Ge2S3Te, sheet / r²SCAN+rVV10 (remark: doubtful: it includes the strain energy of another functional's geometry) / enthalpy of formation: -0.1 eV per atom